crystal, symmetry, functional, result
Mn₆FeIr, "P4/mmm, tetragonal", r²SCAN, magnetic moment on the iron atom 2.60 μ_B; magnetic moment on the iridium atom 0.20 μ_B
Hg₂PuF₄, "C2/m, monoclinic", r2SCAN+U, magnetic moment on the plutonium atom 3.92 μ_B